Relaxed structures from a DFT study of Hf(HCl)(NH2)Cp2Cl adsorbed on Hf/N-terminated HfN(100)

They can include metastable forms and reference structures, such as a clean host or a free molecule. Learned potentials proposed many of the starting structures, and made any amorphous part.

A slab (C10Cl2H13Hf61N61), relaxed in rev-vdW-DF2 with the first 60 atoms held:
147
Lattice="13.205 0 0 -6.2141 11.6514 0 0 0 27.5" pbc="T T F"
N 0.01 0 6
Hf 8.166 0.388 6
N 3.117 0.777 6
Hf 11.273 1.165 6
N 6.224 1.554 6
Hf 1.175 1.942 6
N 9.331 2.33 6
Hf 4.282 2.719 6
N -0.767 3.107 6
Hf 7.389 3.495 6
N 2.34 3.884 6
Hf 10.496 4.272 6
N 5.447 4.661 6
Hf 0.398 5.049 6
N 8.554 5.437 6
Hf 3.505 5.826 6
N -1.544 6.214 6
Hf 6.613 6.603 6
N 1.563 6.991 6
Hf -3.485 7.379 6
N 4.671 7.768 6
Hf -0.378 8.156 6
N 7.778 8.544 6
Hf 2.729 8.933 6
N -2.32 9.321 6
Hf 5.836 9.71 6
N 0.787 10.098 6
Hf -4.262 10.486 6
N 3.894 10.875 6
Hf -1.155 11.263 6
Hf 0.01 0 8.265
N 8.166 0.388 8.265
Hf 3.117 0.777 8.265
N 11.273 1.165 8.265
Hf 6.224 1.554 8.265
N 1.175 1.942 8.265
Hf 9.331 2.33 8.265
N 4.282 2.719 8.265
Hf -0.767 3.107 8.265
N 7.389 3.495 8.265
Hf 2.34 3.884 8.265
N 10.496 4.272 8.265
Hf 5.447 4.661 8.265
N 0.398 5.049 8.265
Hf 8.554 5.437 8.265
N 3.505 5.826 8.265
Hf -1.544 6.214 8.265
N 6.613 6.603 8.265
Hf 1.563 6.991 8.265
N -3.485 7.379 8.265
Hf 4.671 7.768 8.265
N -0.378 8.156 8.265
Hf 7.778 8.544 8.265
N 2.729 8.933 8.265
Hf -2.32 9.321 8.265
N 5.836 9.71 8.265
Hf 0.787 10.098 8.265
N -4.262 10.486 8.265
Hf 3.894 10.875 8.265
N -1.155 11.263 8.265
Hf 8.167 0.389 10.53
Hf 11.275 1.164 10.533
Hf 1.177 1.942 10.532
Hf 4.293 2.733 10.538
Hf 7.381 3.501 10.535
Hf 10.499 4.27 10.529
Hf 0.408 5.068 10.537
Hf 3.506 5.849 10.513
Hf 6.587 6.601 10.52
Hf -3.485 7.381 10.53
Hf -0.364 8.147 10.526
Hf 2.736 8.907 10.531
Hf 5.826 9.695 10.528
Hf -4.265 10.489 10.531
Hf -1.157 11.265 10.531
N 3.119 0.785 10.566
N 6.225 1.556 10.568
N 9.33 2.331 10.564
N -0.759 3.112 10.568
N 2.348 3.895 10.579
N 5.443 4.669 10.601
N 8.548 5.442 10.569
N -1.542 6.216 10.565
N 1.565 6.994 10.589
N 4.667 7.761 10.599
N 7.77 8.539 10.571
N -2.316 9.32 10.571
N 0.793 10.093 10.571
N 3.89 10.864 10.583
N -6.208 11.645 10.565
Hf 0.016 0.006 12.715
Hf 3.118 0.774 12.718
Hf 6.225 1.553 12.719
Hf 9.333 2.333 12.715
Hf -0.769 3.103 12.716
Hf 2.349 3.881 12.722
Hf 8.564 5.435 12.712
N 3.486 5.828 12.69
Hf -1.558 6.213 12.712
N 6.629 6.614 12.743
Hf 7.784 8.546 12.718
Hf -2.325 9.326 12.716
Hf 0.779 10.11 12.711
Hf 3.897 10.886 12.726
N 7.399 3.492 12.848
Hf 5.491 4.662 12.84
N -0.389 8.165 12.821
N 2.735 8.944 12.816
N 8.168 0.387 12.855
N 11.276 1.164 12.862
N 1.178 1.945 12.858
N 4.285 2.722 12.852
N 10.5 4.271 12.864
N 0.4 5.048 12.855
Hf 1.547 6.99 12.905
N -3.489 7.38 12.86
Hf 4.664 7.75 12.918
N 5.831 9.703 12.851
N -4.264 10.489 12.863
N -1.155 11.263 12.861
H 3.129 5.344 14.871
N 1.584 7.272 15.149
H 6.842 7.423 15.112
C 4.626 7.031 15.2
H 1.913 8.246 15.216
C 6.287 5.334 15.533
C 3.967 5.674 15.523
H 0.605 7.352 15.457
C 5.059 4.716 15.56
H 4.915 3.636 15.666
H 7.234 4.823 15.727
H 0.299 4.864 15.677
C 6.091 6.823 15.675
H 4.16 7.897 15.739
H 2.346 3.359 16.581
C 0.714 4.893 16.684
H 6.219 7.096 16.741
Hf 2.607 6.51 17.121
C 1.806 4.114 17.151
C 0.304 5.752 17.738
H -0.491 6.493 17.696
Cl 2.101 8.851 17.7
C 2.066 4.489 18.494
Cl 4.482 6.548 18.64
C 1.143 5.504 18.855
H 2.862 4.102 19.123
H 1.107 6.025 19.809

A slab (C10Cl2H13Hf61N61), relaxed in rev-vdW-DF2 with the first 60 atoms held:
147
Lattice="13.205 0 0 -6.2141 11.6514 0 0 0 27.5" pbc="T T F"
N 0.01 0 6
Hf 8.166 0.388 6
N 3.117 0.777 6
Hf 11.273 1.165 6
N 6.224 1.554 6
Hf 1.175 1.942 6
N 9.331 2.33 6
Hf 4.282 2.719 6
N -0.767 3.107 6
Hf 7.389 3.495 6
N 2.34 3.884 6
Hf 10.496 4.272 6
N 5.447 4.661 6
Hf 0.398 5.049 6
N 8.554 5.437 6
Hf 3.505 5.826 6
N -1.544 6.214 6
Hf 6.613 6.603 6
N 1.563 6.991 6
Hf -3.485 7.379 6
N 4.671 7.768 6
Hf -0.378 8.156 6
N 7.778 8.544 6
Hf 2.729 8.933 6
N -2.32 9.321 6
Hf 5.836 9.71 6
N 0.787 10.098 6
Hf -4.262 10.486 6
N 3.894 10.875 6
Hf -1.155 11.263 6
Hf 0.01 0 8.265
N 8.166 0.388 8.265
Hf 3.117 0.777 8.265
N 11.273 1.165 8.265
Hf 6.224 1.554 8.265
N 1.175 1.942 8.265
Hf 9.331 2.33 8.265
N 4.282 2.719 8.265
Hf -0.767 3.107 8.265
N 7.389 3.495 8.265
Hf 2.34 3.884 8.265
N 10.496 4.272 8.265
Hf 5.447 4.661 8.265
N 0.398 5.049 8.265
Hf 8.554 5.437 8.265
N 3.505 5.826 8.265
Hf -1.544 6.214 8.265
N 6.613 6.603 8.265
Hf 1.563 6.991 8.265
N -3.485 7.379 8.265
Hf 4.671 7.768 8.265
N -0.378 8.156 8.265
Hf 7.778 8.544 8.265
N 2.729 8.933 8.265
Hf -2.32 9.321 8.265
N 5.836 9.71 8.265
Hf 0.787 10.098 8.265
N -4.262 10.486 8.265
Hf 3.894 10.875 8.265
N -1.155 11.263 8.265
Hf 8.189 0.388 10.515
Hf 11.247 1.155 10.532
Hf 1.177 1.94 10.531
Hf 4.282 2.718 10.53
Hf 7.407 3.487 10.537
Hf 10.486 4.255 10.523
Hf 0.4 5.048 10.529
Hf 3.508 5.824 10.531
Hf 6.613 6.602 10.53
Hf -3.486 7.382 10.532
Hf -0.371 8.17 10.533
Hf 2.728 8.96 10.522
Hf 5.822 9.718 10.529
Hf -4.261 10.486 10.53
Hf -1.141 11.254 10.539
N 0.001 0.002 10.582
N 3.124 0.774 10.567
N 6.233 1.549 10.58
N 9.333 2.326 10.589
N -0.774 3.098 10.57
N 2.339 3.884 10.56
N 5.454 4.655 10.567
N 8.558 5.435 10.565
N -1.544 6.211 10.572
N 1.569 7 10.57
N 4.665 7.774 10.571
N 7.773 8.548 10.568
N -2.317 9.322 10.569
N 0.796 10.107 10.599
N 3.89 10.877 10.599
N 8.167 0.407 12.691
Hf 3.118 0.78 12.718
Hf 6.223 1.544 12.722
Hf -0.75 3.112 12.71
Hf 2.345 3.882 12.713
Hf 5.445 4.661 12.716
Hf 8.549 5.451 12.711
Hf -1.541 6.22 12.714
Hf 1.564 6.978 12.713
Hf 4.674 7.762 12.717
Hf 7.78 8.541 12.716
N 2.74 8.917 12.743
Hf -2.325 9.324 12.72
Hf -6.193 11.647 12.724
N 11.285 1.159 12.813
N 10.505 4.282 12.813
N -0.382 8.146 12.843
Hf 0.787 10.057 12.841
N 1.176 1.94 12.859
Hf 9.329 2.347 12.908
N 4.286 2.716 12.861
N 7.389 3.494 12.861
N 0.397 5.048 12.858
N 3.505 5.827 12.861
N 6.613 6.604 12.864
N -3.485 7.379 12.86
N 5.83 9.714 12.859
N -4.263 10.485 12.861
Hf 3.877 10.881 12.918
N -1.153 11.261 12.857
H 7.708 0.8 14.879
N 9.637 2.323 15.147
H 3.535 8.716 15.114
H 10.61 1.987 15.207
C 3.164 10.935 15.202
H 9.728 3.302 15.452
C 1.449 9.292 15.526
C 1.816 11.608 15.528
C 0.847 10.528 15.56
H 7.235 3.615 15.684
H 0.926 8.351 15.721
C 2.94 9.472 15.676
H -0.232 10.686 15.662
H 4.037 11.39 15.738
H 5.727 1.587 16.624
C 7.273 3.209 16.694
H 3.207 9.34 16.742
Hf 8.882 1.308 17.126
C 6.493 2.126 17.18
Cl 11.233 1.797 17.686
C 8.149 3.622 17.732
H 8.895 4.412 17.675
C 6.884 1.875 18.52
Cl 2.7 11.085 18.645
C 7.91 2.795 18.861
H 6.5 1.088 19.161
H 8.443 2.834 19.807

A slab (C10Cl2H13Hf61N61), relaxed in rev-vdW-DF2 with the first 60 atoms held:
147
Lattice="13.205 0 0 -6.2141 11.6514 0 0 0 27.5" pbc="T T F"
N 0.01 0 6
Hf 8.166 0.388 6
N 3.117 0.777 6
Hf 11.273 1.165 6
N 6.224 1.554 6
Hf 1.175 1.942 6
N 9.331 2.33 6
Hf 4.282 2.719 6
N -0.767 3.107 6
Hf 7.389 3.495 6
N 2.34 3.884 6
Hf 10.496 4.272 6
N 5.447 4.661 6
Hf 0.398 5.049 6
N 8.554 5.437 6
Hf 3.505 5.826 6
N -1.544 6.214 6
Hf 6.613 6.603 6
N 1.563 6.991 6
Hf -3.485 7.379 6
N 4.671 7.768 6
Hf -0.378 8.156 6
N 7.778 8.544 6
Hf 2.729 8.933 6
N -2.32 9.321 6
Hf 5.836 9.71 6
N 0.787 10.098 6
Hf -4.262 10.486 6
N 3.894 10.875 6
Hf -1.155 11.263 6
Hf 0.01 0 8.265
N 8.166 0.388 8.265
Hf 3.117 0.777 8.265
N 11.273 1.165 8.265
Hf 6.224 1.554 8.265
N 1.175 1.942 8.265
Hf 9.331 2.33 8.265
N 4.282 2.719 8.265
Hf -0.767 3.107 8.265
N 7.389 3.495 8.265
Hf 2.34 3.884 8.265
N 10.496 4.272 8.265
Hf 5.447 4.661 8.265
N 0.398 5.049 8.265
Hf 8.554 5.437 8.265
N 3.505 5.826 8.265
Hf -1.544 6.214 8.265
N 6.613 6.603 8.265
Hf 1.563 6.991 8.265
N -3.485 7.379 8.265
Hf 4.671 7.768 8.265
N -0.378 8.156 8.265
Hf 7.778 8.544 8.265
N 2.729 8.933 8.265
Hf -2.32 9.321 8.265
N 5.836 9.71 8.265
Hf 0.787 10.098 8.265
N -4.262 10.486 8.265
Hf 3.894 10.875 8.265
N -1.155 11.263 8.265
Hf 8.168 0.385 10.528
Hf 11.284 1.181 10.534
Hf 1.173 1.973 10.537
Hf 4.258 2.726 10.519
Hf 7.388 3.495 10.531
Hf 10.51 4.26 10.528
Hf 0.415 5.033 10.533
Hf 3.476 5.811 10.512
Hf 6.61 6.603 10.528
Hf -3.492 7.382 10.528
Hf -0.368 8.152 10.536
Hf 2.718 8.923 10.537
Hf 5.836 9.712 10.531
Hf -4.264 10.485 10.53
Hf -1.152 11.256 10.528
N 0.015 0.013 10.566
N 3.113 0.782 10.575
N 6.216 1.554 10.571
N 9.332 2.328 10.564
N -0.762 3.114 10.587
N 2.345 3.886 10.629
N 5.438 4.66 10.582
N 8.559 5.433 10.568
N -1.539 6.208 10.575
N 1.559 6.983 10.585
N 4.66 7.76 10.572
N 7.772 8.545 10.559
N -2.32 9.318 10.564
N 0.789 10.096 10.569
N 3.897 10.876 10.57
Hf 3.118 0.76 12.711
Hf 6.23 1.549 12.712
Hf 9.318 2.33 12.712
Hf 5.449 4.658 12.725
N 0.363 5.054 12.735
Hf 8.541 5.437 12.716
N 3.517 5.861 12.703
Hf -1.562 6.229 12.706
Hf 4.675 7.771 12.717
Hf 7.778 8.542 12.713
Hf -2.324 9.319 12.716
Hf 0.783 10.095 12.722
Hf 3.889 10.872 12.717
Hf -6.203 11.636 12.709
N 11.27 1.158 12.84
N 1.186 1.933 12.831
N 4.298 2.694 12.792
N 10.485 4.279 12.829
Hf 1.561 6.99 12.811
N 8.164 0.385 12.858
Hf -0.776 3.1 12.882
N 7.384 3.492 12.864
N 6.605 6.6 12.86
N -3.493 7.378 12.858
N -0.385 8.15 12.873
N 2.733 8.936 12.854
N 5.834 9.71 12.857
N -4.264 10.487 12.859
N -1.155 11.263 12.857
Hf 2.402 3.918 13.02
H 1.078 3.637 14.68
H 4.32 6.305 15.069
N -0.969 3.123 15.202
C 3.129 4.413 15.215
H 0.023 0.494 15.423
H 2.539 1.542 15.392
H 11.603 2.337 15.416
H -1.587 3.93 15.377
C 1.624 4.308 15.4
C 1.145 5.701 15.383
H 0.087 5.985 15.422
C 2.174 6.604 15.475
C 3.475 5.849 15.643
H 3.728 3.648 15.734
H 2.048 7.656 15.744
C 0.617 0.793 16.288
C 1.93 1.336 16.272
H 3.783 5.9 16.707
Hf 0.415 3.178 17.068
C 0.169 0.752 17.632
C 2.297 1.624 17.611
H 3.224 2.09 17.935
H 12.398 0.419 17.975
Cl -1.719 3.557 18.143
C 1.209 1.271 18.449
Cl 1.501 4.699 18.567
H 1.163 1.411 19.527

A slab (C10Cl2H13Hf61N61), relaxed in rev-vdW-DF2 with the first 60 atoms held:
147
Lattice="13.205 0 0 -6.2141 11.6514 0 0 0 27.5" pbc="T T F"
N 0.01 0 6
Hf 8.166 0.388 6
N 3.117 0.777 6
Hf 11.273 1.165 6
N 6.224 1.554 6
Hf 1.175 1.942 6
N 9.331 2.33 6
Hf 4.282 2.719 6
N -0.767 3.107 6
Hf 7.389 3.495 6
N 2.34 3.884 6
Hf 10.496 4.272 6
N 5.447 4.661 6
Hf 0.398 5.049 6
N 8.554 5.437 6
Hf 3.505 5.826 6
N -1.544 6.214 6
Hf 6.613 6.603 6
N 1.563 6.991 6
Hf -3.485 7.379 6
N 4.671 7.768 6
Hf -0.378 8.156 6
N 7.778 8.544 6
Hf 2.729 8.933 6
N -2.32 9.321 6
Hf 5.836 9.71 6
N 0.787 10.098 6
Hf -4.262 10.486 6
N 3.894 10.875 6
Hf -1.155 11.263 6
Hf 0.01 0 8.265
N 8.166 0.388 8.265
Hf 3.117 0.777 8.265
N 11.273 1.165 8.265
Hf 6.224 1.554 8.265
N 1.175 1.942 8.265
Hf 9.331 2.33 8.265
N 4.282 2.719 8.265
Hf -0.767 3.107 8.265
N 7.389 3.495 8.265
Hf 2.34 3.884 8.265
N 10.496 4.272 8.265
Hf 5.447 4.661 8.265
N 0.398 5.049 8.265
Hf 8.554 5.437 8.265
N 3.505 5.826 8.265
Hf -1.544 6.214 8.265
N 6.613 6.603 8.265
Hf 1.563 6.991 8.265
N -3.485 7.379 8.265
Hf 4.671 7.768 8.265
N -0.378 8.156 8.265
Hf 7.778 8.544 8.265
N 2.729 8.933 8.265
Hf -2.32 9.321 8.265
N 5.836 9.71 8.265
Hf 0.787 10.098 8.265
N -4.262 10.486 8.265
Hf 3.894 10.875 8.265
N -1.155 11.263 8.265
Hf 8.185 0.382 10.504
Hf 11.277 1.141 10.509
Hf 1.17 1.923 10.538
Hf 4.286 2.717 10.535
Hf 7.392 3.491 10.532
Hf 10.49 4.267 10.537
Hf 0.4 5.051 10.528
Hf 3.508 5.825 10.531
Hf 6.613 6.603 10.532
Hf -3.486 7.382 10.533
Hf -0.379 8.158 10.532
Hf 2.737 8.948 10.526
Hf 5.832 9.735 10.532
Hf -4.276 10.498 10.533
Hf -1.153 11.266 10.54
N 0.008 -0.001 10.592
N 3.118 0.776 10.575
N 6.232 1.549 10.589
N 9.336 2.321 10.595
N -0.772 3.097 10.561
N 2.338 3.878 10.566
N 5.45 4.658 10.568
N 8.553 5.435 10.57
N -1.544 6.212 10.561
N 1.568 6.998 10.567
N 4.674 7.778 10.581
N 7.772 8.552 10.576
N -2.325 9.326 10.572
N 0.793 10.102 10.564
N 3.892 10.878 10.579
N 8.154 0.383 12.71
Hf 3.13 0.779 12.725
N 11.297 1.164 12.701
Hf -0.757 3.13 12.698
Hf 2.348 3.89 12.713
Hf 5.447 4.658 12.719
Hf 8.557 5.437 12.721
Hf -1.545 6.217 12.715
Hf 1.559 6.986 12.714
Hf 4.671 7.756 12.724
Hf 7.785 8.54 12.718
Hf -2.316 9.318 12.72
Hf 0.775 10.093 12.724
Hf 6.247 1.553 12.76
Hf 9.329 2.326 12.787
N 7.394 3.497 12.839
N 2.731 8.93 12.833
N 5.824 9.705 12.83
N -4.267 10.489 12.848
Hf -0.01 0.023 12.913
N 1.175 1.949 12.855
N 4.288 2.719 12.866
N 10.501 4.267 12.87
N 0.402 5.052 12.859
N 3.507 5.827 12.861
N 6.615 6.605 12.857
N -3.486 7.382 12.863
N -0.378 8.153 12.861
Hf 3.873 10.867 12.889
N -1.151 11.263 12.867
H 10.618 1.866 14.682
H 1.431 10.517 14.964
N 12.844 0.015 15.149
C 3.492 11.442 15.141
C 9.908 1.308 15.331
H 6.461 10.665 15.326
H 0.455 2.671 15.426
H 0.558 0.159 15.593
C 8.603 1.889 15.606
C 2.029 11.215 15.625
C 7.63 0.938 15.725
H 8.438 2.96 15.764
H 4.185 10.817 15.777
H -1.894 3.908 16
H 6.627 1.12 16.118
C -0.054 2.685 16.391
H 1.993 10.708 16.608
C -1.287 3.324 16.691
Hf 11.507 0.828 16.922
C 0.402 2.03 17.567
H 1.306 1.435 17.666
Cl 6.171 10.373 17.856
C -1.59 3.064 18.051
Cl 9.667 0.6 18.475
C -0.548 2.267 18.592
H 10.721 3.382 18.578
H -0.508 1.872 19.604

A slab (C10Cl2H13Hf61N61), relaxed in rev-vdW-DF2 with the first 60 atoms held:
147
Lattice="13.205 0 0 -6.2141 11.6514 0 0 0 27.5" pbc="T T F"
N 0.01 0 6
Hf 8.166 0.388 6
N 3.117 0.777 6
Hf 11.273 1.165 6
N 6.224 1.554 6
Hf 1.175 1.942 6
N 9.331 2.33 6
Hf 4.282 2.719 6
N -0.767 3.107 6
Hf 7.389 3.495 6
N 2.34 3.884 6
Hf 10.496 4.272 6
N 5.447 4.661 6
Hf 0.398 5.049 6
N 8.554 5.437 6
Hf 3.505 5.826 6
N -1.544 6.214 6
Hf 6.613 6.603 6
N 1.563 6.991 6
Hf -3.485 7.379 6
N 4.671 7.768 6
Hf -0.378 8.156 6
N 7.778 8.544 6
Hf 2.729 8.933 6
N -2.32 9.321 6
Hf 5.836 9.71 6
N 0.787 10.098 6
Hf -4.262 10.486 6
N 3.894 10.875 6
Hf -1.155 11.263 6
Hf 0.01 0 8.265
N 8.166 0.388 8.265
Hf 3.117 0.777 8.265
N 11.273 1.165 8.265
Hf 6.224 1.554 8.265
N 1.175 1.942 8.265
Hf 9.331 2.33 8.265
N 4.282 2.719 8.265
Hf -0.767 3.107 8.265
N 7.389 3.495 8.265
Hf 2.34 3.884 8.265
N 10.496 4.272 8.265
Hf 5.447 4.661 8.265
N 0.398 5.049 8.265
Hf 8.554 5.437 8.265
N 3.505 5.826 8.265
Hf -1.544 6.214 8.265
N 6.613 6.603 8.265
Hf 1.563 6.991 8.265
N -3.485 7.379 8.265
Hf 4.671 7.768 8.265
N -0.378 8.156 8.265
Hf 7.778 8.544 8.265
N 2.729 8.933 8.265
Hf -2.32 9.321 8.265
N 5.836 9.71 8.265
Hf 0.787 10.098 8.265
N -4.262 10.486 8.265
Hf 3.894 10.875 8.265
N -1.155 11.263 8.265
Hf 11.26 1.154 10.518
Hf 1.175 1.937 10.535
Hf 4.295 2.713 10.535
Hf 7.387 3.471 10.535
Hf 10.485 4.253 10.536
Hf 0.403 5.055 10.53
Hf 3.503 5.832 10.538
Hf 6.612 6.606 10.533
Hf -3.479 7.382 10.53
Hf -0.368 8.166 10.483
Hf 2.728 8.942 10.516
Hf 5.825 9.714 10.487
Hf -4.26 10.479 10.534
Hf -1.139 11.27 10.523
Hf 8.171 0.386 10.606
N 3.119 0.769 10.577
N 6.222 1.546 10.587
N 9.33 2.318 10.581
N -0.767 3.102 10.568
N 2.342 3.884 10.566
N 5.45 4.662 10.576
N 8.551 5.435 10.573
N -1.543 6.211 10.576
N 1.57 7.002 10.6
N 4.668 7.772 10.604
N 7.779 8.544 10.581
N -2.313 9.331 10.608
N 0.795 10.103 10.574
N 3.884 10.872 10.575
N -6.208 11.648 10.604
N -0.402 8.124 12.634
N 5.878 9.692 12.637
Hf 3.086 0.78 12.714
Hf -0.748 3.113 12.709
Hf 2.342 3.89 12.719
Hf 5.441 4.674 12.719
Hf 8.556 5.442 12.717
Hf -1.543 6.215 12.734
Hf 7.781 8.552 12.74
N 2.739 8.909 12.706
N 11.283 1.176 12.752
Hf 9.369 2.358 12.81
N 7.387 3.5 12.827
N 10.505 4.28 12.84
N 0.4 5.044 12.85
N 6.618 6.599 12.85
Hf 1.528 6.993 12.798
N -3.485 7.374 12.85
Hf 4.696 7.788 12.803
Hf -2.288 9.293 12.798
N -1.17 11.273 12.752
Hf 6.983 11.624 12.793
N 8.173 0.357 12.868
Hf 6.186 1.561 12.882
N 1.166 1.938 12.874
N 4.273 2.722 12.853
N 3.502 5.846 12.882
Hf 0.763 10.022 12.877
N -4.244 10.482 12.859
Hf 3.959 10.827 12.884
Hf 8.207 0.064 15.015
N 6.372 1.339 15.12
C 1.031 8.197 15.218
C 4.59 9.058 15.227
C 0.624 9.636 15.21
C 4.247 10.512 15.215
C -0.861 9.543 15.269
C 5.582 11.156 15.284
C -0.108 7.377 15.434
C 5.986 8.898 15.431
H 11.922 0.574 15.467
H 5.547 0.899 15.543
Cl 9.461 2.3 15.464
H 2.046 7.883 15.463
C -1.259 8.198 15.461
H 3.862 8.286 15.479
C 6.589 10.178 15.459
H -1.505 10.404 15.461
H 6.51 2.226 15.618
H -0.084 6.305 15.635
H 6.488 7.948 15.624
H -2.276 7.862 15.673
H 7.642 10.38 15.664
H 1.082 10.196 16.136
H 3.552 10.796 16.11
H 8.767 1.634 17.63
Cl 8.115 0.561 18.005
